First-principles data

r2SCAN+rVV10 and r2SCAN gives ZrMo$_{2}$O$_{8}$ (zirconium(IV) molybdate) [No. 164] a wavenumber of the most intense infrared band of 752 1/cm, an IR intensity of the most intense mode of 9644 km/mol, a total IR intensity of 15355 km/mol and a largest ω$_{LO}$ among the polar modes of 1017 1/cm.